Calculated properties

We ran PBE+D3(BJ) on 1T-platinum diselenide in P-3m1 and found that its cell parameter a is 3.772 angstrom and its cell parameter along the c axis is 4.819 angstrom. In experiments on PtSe2 (P-3m1), a = 3.73, c = 5.07 Å (CdI2 type, X-ray diffraction). We ran PBEsol+D3(BJ) on the (001) surface of NaBH4 in P42/nmc (14.5 Å film) and found that its calculated E_gap is 5.78 eV. We ran DFT-PBEsol on S substituting for As (next to 2 Cd and 2 Sb) in Cd2SbTaAs4 in Pmm2 (1 in 16) and found that its substitution energy E_sub is -0.65 eV. We ran MACE-MPA-0 (machine-learned potential) on P_S in tetragonal ordered CdS0.5Se0.5 in P-4m2 (doped at 1 in 8, biaxially strained by +3% in the (001) plane) and found that its substitution energy E_sub is 1.38 eV.